Sn2GeSi (Cm), neutral Ge-on-Si antisite (site 1 of 3), 24-atom cell, from the pure elements by PBEsol → formation energy -0.16 eV